DFT results

[HSE06 on r²SCAN+rVV10 geometries] SrHfO3 (defect pyrochlore), cell relaxed at zero pressure (remark: not checked against measurements; the defect-pyrochlore cell's phonons weren't tested): total energy with respect to the perovskite phase = 1564.7 meV per formula unit